[r2SCAN+rVV10] bare Cu(111), C atom (in CO; bonded to O, and to 3 Cu of the surface) of the adsorbed product of the step W(CO)6 → W(CO)5* + CO*, coverage 1.14 per nm² (remark: the product may have lower forms): bond length C-O = 1.16 Å, shortest bond length C-Cu (to the surface) = 2.02 Å, longest bond length C-Cu (to the surface) = 2.04 Å, height above the adsorbate-free surface's top heavy atom = 1.5 Å
[optB88-vdW//rev-vdW-DF2] SiH₂I on C₆H₆-covered C54 TiSi₂(111) (Si-terminated, initially 1.7 C₆H₆/nm²), surface cell area 1.82 nm² (remark: the same calculation in rev-vdW-DF2 missed its lab check on clean surfaces): formation energy (against SiH4(g), HI(g) and H2(g)) = -1.66 eV
[r2SCAN meta-GGA] Ru-site Nb in amorphous Ru₅₀Zr₅₀, avg. over sites (remark: not checked against measurements; a learned potential made the glass): substitution energy (against bulk Nb and bulk Ru) = 1.09 eV
[r2SCAN on HSE06 geometries] h-BN (P63/mmc), Si on B's site next to Si on B's site, at the measured lattice, charge +1, spin 1/2, about C1 symmetry, nucleus: N with 3 B at 1.44 to 1.45 Å, 3.77 Å from the atom with the most spin: quadrupole coupling eQVzz/h of ¹⁴N = -0.06 MHz, net spin on the atom (in its Voronoi cell) = 0.011 electrons
[rev-vdW-DF2] uncoated rutile-phase SnO₂(110), ordered monolayer of the amine C8H19N (R-NH2 → RNH2*, R = octyl), surface density 2.33 molecules per nm², 1 in each cell (remark: this kind of calculation missed its lab check; sensitive to the slab's thickness): monolayer thickness (from the uncoated surface's top atom to the molecules', not counting H) = 4.8 Å
[r2SCAN meta-GGA] cubic BAs (F-43m), Pt migration by the interstitial mechanism, path: the lowest for long-range travel, charge 0 (remark: it may have changed its form; not checked against measurements): migration barrier at +1% strain under uniaxial stress along [110] in the most favourable orientation = 1.041 eV
[B3LYP-D4/C-PCM] aqueous cleavage of the Si-O bond of Si(C(CH3)3)(CH3)2-OSiH3 (a cluster model of a silylated oxide or low-k film) by HF2⁻, 3 more waters included explicitly, 1 mol dm⁻³ etchant, proceeds directly with no adduct (remark: this method missed its lab check): Gibbs energy rise at 25 °C (between the two points that set ωB97M-V's barrier) = 116.7 kJ/mol
[r2SCAN-D4//ωB97X-D3(BJ)] gas-phase formation of TaHBr₄ and GeH₃Br from TaBr₅ and GeH₄ via ligand exchange (remark: not checked against measurements): reaction enthalpy at 298 K = 45.9 kJ/mol
[rev-vdW-DF2] β-Si₃N₄(0001) substrate with 6.0 OH sites/nm² and 6.0 NH sites/nm², ordered monolayer of the aminosilane C15H35NOSi (O-H* + R-SiMe2(NMe2) → O-SiMe2R* + HNMe2, R = 11-hydroxyundecyl), surface density 2 molecules per nm², 1 in each cell (remark: this kind of calculation missed its lab check; such changes were mostly too negative): change in work function on coating (the step in the vacuum level, with no band bending) = -1.58 eV
[DFT (PBEsol)] Zr diffusion along the coincidence interface of Cu(111) with C-terminated 3C-SiC(-1-1-1), 13:9 coincidence cell, rotation angle 13.9°, SiC strained by -1.4% and -1.4% (remark: the same calculation in r2SCAN missed its lab check; an idealized interface): migration barrier of the pair of substitutional Zr and a vacancy on Cu sites (along [-101]) = 1.60 eV, migration barrier of the pair of substitutional Zr and a vacancy on Cu sites (along [1-21]) = 1.60 eV
[RPBE ΔSCF on r2SCAN+rVV10 geometries] clean Ta(110), W atom (in Cl4W; bonded to 4 Cl, and to 4 Ta of the surface) of the adsorbed product of the step WCl5 → WCl4* + Cl*, areal coverage of 0.81 per square nanometer (remark: not checked against measurements; the product may have lower forms; less sure for a transition metal in a compound): core-level W 4f7/2 binding-energy shift (relative to W bonded to 6 F in gaseous WF6, after adding the adsorbate-free surface's work function) = -9.40 eV
[HSE06 hybrid DFT] monoclinic HfO₂, defect pair of lanthanum substituting for hafnium and tungsten substituting for hafnium (LaHf–WHf), charge -2, spin 3/2, about C1 symmetry, nucleus: Hf with 7 O at 2.01 to 2.25 Å, 3.87 Å from the atom with the most spin (remark: hardly checked against measurements for such a metal; the isotropic part lacks core polarization): principal ¹⁷⁷Hf hyperfine value (smallest in size) = 4.41 MHz, principal ¹⁷⁷Hf hyperfine value (middle in size) = 5.24 MHz, principal ¹⁷⁷Hf hyperfine value (largest in size) = 5.54 MHz
[r2SCAN meta-GGA] a-In–Ga–Zn–O with cation ratio In:Ga:Zn = 3:2:1, Ga atom (with a share of the trapped electrons; neighbours O at 1.85, 1.88 and 1.98 Å; nearest metal In at 2.88 Å; 1.82 Å from the defect) at an O vacancy (charge 0; the missing O was bonded to 1 In and 2 Ga; nearest metals In at 1.7 Å, Ga at 1.8 Å, Ga at 2.6 Å, Ga at 3.1 Å and In at 3.8 Å) (remark: not checked against measurements; a learned potential made the glass; with the core hole its sign may differ): initial-state Ga 1s binding-energy shift (relative to its element's mean in the defect-free film) = 0.15 eV, initial-state Ga 1s binding-energy shift (relative to the same atom without the defect) = -0.15 eV
[ωB97X-D3(BJ)] gaseous Hf(OMe)3(OSiMe3), name: trimethoxo(trimethylsiloxo)hafnium: shortest Hf-O distance (center to ligand) = 1.930 Å, longest Hf-O distance (center to ligand) = 1.950 Å, smallest O-Hf-O angle = 109 degrees, largest O-Hf-O angle = 110 degrees
[RPBE//r2SCAN+rVV10] ZnF2(110) with one added ZnF2 unit, ligand transfer F* + Sn(acac)2 → acac* + SnF(acac), which hands acac to the added Zn atom (originally bonded to 5 F), 1.65 nm² cell (remark: not checked against measurements): reaction energy (from the separated reactants to the separated products) = -0.78 eV, reaction energy (from the separated reactants to the adsorbed products, before desorption) = -0.34 eV, desorption energy of the gaseous product = -0.44 eV
[RPBE] single Co adatom on fcc Co(111) (remark: the same calculation in r2SCAN+rVV10 missed its lab check on metal adatoms): adsorption energy from the free atom (negative if bound) = -3.457 eV